Computed values

DFT (LDA) predicts that B2 W₀.₅Mo₀.₅ (-3% uniaxial strain along [111]) has a volume per atom of 15.0 Å³ per atom.

SevenNet-0 (machine-learned potential) predicts that monoclinic ordered In₀.₅Ga₀.₅AlO₃ (space group Cm) (-3% biaxial strain in the (010) plane, other dimensions held) has a softest optical mode frequency at q = 0 (negative if unstable) of 92.42 cm-1.

DFT-PBE predicts that monoclinic PdPt₃Si₄ (space group Pm) (-1% uniaxial strain along [100]) has a longest Si bond length in the first coordination shell of 2.872 Å and an average transverse strain of 0.313 %.

HSE06@PBE predicts that BrF3 (space group Cmc21) (+1% uniaxial strain along [001]) has a theoretical lowest direct band-gap energy E_dir of 4.285 eV.